{"formula": "gaseous SbMe2(NEt2)", "case": "name: (diethylamido)dimethylantimony", "xc": "G0W0@ωB97X-D3(BJ)//ωB97X-D3(BJ)", "remark": "not checked against measurements", "electron binding energy of occupied level 20, numbered downward from the highest with degenerate levels taken together [eV]": 24.1, "electron binding energy of occupied level 21, numbered downward from the highest with degenerate levels taken together [eV]": 27.2}
{"formula": "B at the Σ5 (210)[001] symmetric tilt grain boundary in bcc W", "case": "substituting for W, 1.11 solute atoms per nm²", "xc": "PBEsol + Landauer transport", "remark": "the same calculation in r2SCAN missed its lab check on pure metals' clean boundaries; the solute changed the boundary's structure; the functionals differ widely on the added resistance; may not be converged", "Δγ_GB (specific resistance change from the clean GB) [fΩ m²]": -0.12, "area-specific resistance [fΩ m²]": 1.21, "electron reflection coefficient R (mean) [%]": 53.0, "G/A (Landauer) [×10¹⁵ S/m²]": 0.4390}
{"formula": "the aqueous cleavage of the Si-Si bond of SiH2-Si on an edge of a ten-atom cage cut from silicon and capped with H, as on a (100) face (a cluster model of silicon) by NH2O⁻", "case": "3 further explicit waters, etchant at 1 mol/L, associative path", "xc": "r2SCAN-D4/SMD//B3LYP-D4", "remark": "this method missed its lab check", "largest free energy barrier at 25 °C measured from the reactants or any preceding minimum [kJ/mol]": 54.4, "log10(k_Eyring/s⁻¹) per bond at 25 °C with 1 mol/L etchant": 3.3}
{"formula": "one Pb atom on a free-standing 1H-WSe2 sheet with a WSe3 vacancy complex cut from the top side, three Se neighbours of the missing W being absent", "case": "adatom arriving from the upper side, at its relaxed position", "xc": "r2SCAN+rVV10", "remark": "this method missed its lab check", "height above the mid-plane of the sheet [angstrom]": 2.46}
{"formula": "O6 Pb2 Ti1 Zr1", "sg": "R3m, No. 160", "case": "Ir_Ti", "xc": "HSE", "remark": "a charge may not be stable", "maximum stable charge state, q_max [e]": 5}
{"formula": "sapphire (Al2O3)", "case": "Hf_Al-N_O associate, -1 charge state, S = 1/2, symmetry close to C1", "xc": "r2SCAN on HSE06 geometries", "total spin population on the Al atoms [electrons]": 0.05, "total spin population on the Hf atoms [electrons]": 0.63, "total spin population on the N atoms [electrons]": 0.00, "total spin population on the O atoms [electrons]": 0.32}
{"formula": "Si0.5Ge0.5(100)-(2×1), with one H on each dimer atom", "case": "reaction Si-H* + Sn(NMe2)4 → Si-Sn(NMe2)3* + HNMe2 (ligand exchange on a hydrogen-ended surface), 1.22 nm² cell", "xc": "ωB97M-V//r2SCAN+rVV10", "remark": "not checked against measurements; one random arrangement of the alloy", "adsorption energy before reaction (negative if bound) [eV]": -0.82, "E_rxn (separated products vs. separated reactants) [eV]": -0.87, "overall reaction energy at the best site found, separated reactants to separated products [eV]": -1.22, "ΔE_rxn from the separated reactants to the adsorbed products, prior to desorption [eV]": -0.75}
{"formula": "SnO2 (P42/mnm) with As on 2.08% of the Sn sites (5.7×10²⁰ cm⁻³)", "case": "periodic array of neutral dopants, at the undoped r2SCAN lattice, no spin-orbit coupling", "xc": "LAK on r2SCAN geometries", "remark": "not checked against measurements", "free-electron count per dopant": 1}
{"formula": "substitutional fluorine impurity (F_O) in an amorphous oxide of Ga and Zn in the atomic ratio 1:2", "case": "averaged across sites", "xc": "r²SCAN", "remark": "a learned potential made the glass; not checked against measurements", "energy change on filling the oxygen vacancy from ½F2 (charge 0 before and +1 after, Fermi level at the conduction band edge, negative if favourable) [eV]": -4.51, "energy change on filling the oxygen vacancy from ½F2 (charge +2 before and +1 after, Fermi level at the conduction band edge, negative if favourable) [eV]": -4.92}
{"formula": "oxygen vacancy with an added hydrogen atom near the interface of monoclinic HfO2(001) deposited on amorphous SiO2", "case": "0.6 Å from interface 1 on the amorphous SiO2 side", "xc": "HISS", "remark": "one site in one model; a metastable level in HSE06; the passivant doesn't stay bonded at the defect; the same calculation in HSE06 missed its lab check", "trap energy above the monoclinic HfO2 valence band, +2/+1 transition [eV]": 2.23}
{"formula": "In1 P1", "case": "Ta_In, spin magnetic moments of 0 and 1 μB in charge states +2 and +1, respectively", "xc": "HISS", "remark": "such values missed their lab check", "E_em for electron capture at q = +2 (vertical, if radiative) [eV]": 0.97, "optical ionization energy (vertical) for electron detrapping from charge +1 [eV]": 1.34, "vertical photoluminescence energy for hole capture at charge +1 [eV]": 0.39, "vertical excitation energy from the VBM to the defect level, initial charge state +2 [eV]": 0.76}
{"formula": "zinc-blende GaP", "sg": "F-43m", "case": "Cd on Ga's site next to Zn on Ga's site, charge -1, spin 1/2, about Cs symmetry, nucleus: Ga with 4 P at 2.31 to 2.37 Å, 2.31 Å from the atom with the most spin, mean of 2 alike", "xc": "HSE", "remark": "the isotropic part lacks core polarization", "smallest-magnitude principal value of the ⁶⁹Ga hyperfine tensor [MHz]": -44.5, "gallium-69 hyperfine parameter along the principal axis of second-strongest coupling [MHz]": -44.7, "largest-magnitude principal value of the ⁶⁹Ga hyperfine tensor [MHz]": -47.7}
{"formula": "Y+V co-substituted HfO2 with the tetragonal P42/nmc structure (cation-site fractions: 9.38% Y, 9.38% V)", "case": "0 GPa, Hf26Y3V3O64 quasirandom supercell, single configuration", "xc": "DFT-LDA", "remark": "not checked against measurements", "calculated E_g (counting any defect levels) [eV]": 2.09}
{"formula": "Cu on the Si site at the (111) twin boundary in MnP-type NiSi", "case": "Si substitutional site, 1.1 Å off the boundary plane, 1 solute/1.14 nm²", "xc": "r²SCAN", "remark": "not checked against measurements", "segregation energy relative to a substitutional site in bulk NiSi (negative = favorable segregation) [eV]": 0.08}
{"formula": "hydroxylated α-cristobalite SiO2(101) (single silanols, 4.9 OH/nm²)", "case": "band of the symmetric Hf-Cl stretch of Cl bonded to Hf (one mode per cell) at the reacting site after the step Zn-O-H* + HfCl4 → Zn-O-HfCl3* + HCl (earlier: ZnMe2 binds at O-H and loses Me as CH4, then H2O replaces the grafted group's Me with OH, releasing CH4), simulation cell of 1.6 nm²", "xc": "r2SCAN+rVV10", "remark": "the product may have lower forms", "mean length of the bonds involved in the stretch [angstrom]": 2.341, "interatomic force constant along the bond axis, from the Cartesian Hessian [eV/Å²]": 14.1}
{"formula": "monoclinic HfO2:Se (P21/c, Se on 6.25% of anion sites)", "case": "Hf32O60Se4 periodic cell, no epitaxial constraint, relaxed lattice", "xc": "r2SCAN+rVV10", "mean Born charge of hafnium [e]": 5.20, "mean Born charge of oxygen [e]": -2.65, "mean Born charge of selenium [e]": -1.85}
{"formula": "MgO", "sg": "Fm-3m", "case": "Li on Mg's site next to N on O's site, charge -1, spin 1/2, about C4v symmetry, nucleus: Mg with 5 O at 2.08 to 2.15 Å and 1 N at 2.10 Å, 2.1 Å from the atom with the most spin, mean of 4 alike", "xc": "DD-PBE0 on HSE06 geometries", "²⁵Mg quadrupolar coupling constant C_Q [MHz]": -5.78, "local spin population from Voronoi analysis [electrons]": -0.002}
{"formula": "unsupported (110) nanosheet comprising 6 cationic layers of t-HfO2 (P42/nmc)", "case": "indexing cell 3.6 Å × 3.6 Å × 5.2 Å, NH3 uptake of 1 per 26 Å² per side", "xc": "r2SCAN+rVV10", "remark": "not checked against measurements; it may have no barrier to the lower form; only metastable", "surface stress along the 5.04 Å cell edge (tensile positive) [N/m]": -1.09, "tension-positive surface stress at right angles to the cell's 5.04 Å side [N/m]": -0.03, "absolute shear surface stress along the 5.04 Å lattice vector [N/m]": 0.01}
{"formula": "gaseous CH2FI", "case": "name: fluoroiodomethane", "xc": "binary-encounter-Bethe (BEB) theory on G0W0 levels//ωB97X-D3(BJ)", "remark": "not checked against measurements", "electron energy E_max at peak ionization cross section [eV]": 70}
{"formula": "Ba/W co-substituted Pca2₁ HfO2 (Ba on 3.12% of cation sites, W on 3.12% of cation sites)", "case": "fully relaxed, one Hf30BaWO64 special quasirandom structure (SQS), single-domain, x_1 along the long axis and x_3 along P, with P referenced to fluorite", "xc": "HSE", "remark": "not checked against measurements", "piezoelectric modulus e33 [C/m2]": -1.74, "piezoelectric modulus e31 [C/m2]": -3.19, "piezoelectric modulus e32 [C/m2]": -1.67, "piezoelectric modulus e15 [C/m2]": -0.47, "piezoelectric modulus e24 [C/m2]": 0.54}
{"formula": "reaction Ru(CH2CHCHCH2)(PhEt)* + O* → Ru(cyclo[C(CHCH3)CHCHCHCHCH])(CH2CHCHCH2)* + OH* on Ru(0001)", "case": "PhEt: ethylbenzene", "xc": "rev-vdW-DF2", "remark": "the barrier may be too low, as DFT didn't follow the whole path; the barrier may be far too high, as the path may not begin at the reactant's lowest pose", "ZPE correction to E_a,fwd [eV]": -0.10}
{"formula": "amorphous In2O3 (a-In2O3)", "case": "13 O atoms (those within 4 Å of the defect) at an O vacancy holding one H (charge -1; as H on metal; the missing O was bonded to 4 In; nearest metals In at 1.9 Å, In at 2.2 Å, In at 2.4 Å, In at 2.4 Å and In at 3.4 Å)", "xc": "r²SCAN", "remark": "not checked against measurements; a learned potential made the glass; it may ionize in a larger cell; metals trap two of the electrons, and in HSE06 such forms are almost never as stable as charge +1; includes a lasting rearrangement of the glass; without the cell's charged background, about 0.2 eV higher per unit of positive charge", "mean initial-state chemical shift in O 1s binding energy with respect to the same sites in the defect-free host [eV]": 0.03}
{"formula": "substitutional Ru at the Mo site 0.1 Å below the Mo/Si-terminated (110) surface of tetragonal MoSi2", "xc": "rev-vdW-DF2", "remark": "this method missed its lab check on pure metals", "Ru-for-Mo substitution energy vs. solid ruthenium and molybdenum [eV]": -1.08, "segregation energy ΔE_seg referenced to a like site 4.6 Å beneath the surface (negative values favour this site) [eV]": -1.45}
{"formula": "As vacancy near the interface of Al2O3 on cation-terminated In0.5Ga0.5As(001)", "case": "4.9 Å from interface 1 toward the In0.5Ga0.5As bulk, top cation-terminated (001) In0.5Ga0.5As/Al2O3 boundary, bonds to 2 Ga + 2 In", "xc": "HSE", "remark": "one site in one model; this method missed its lab check", "Fermi contact coupling of 115In at the atom carrying the most spin, charge state +2 [MHz]": 1056.2}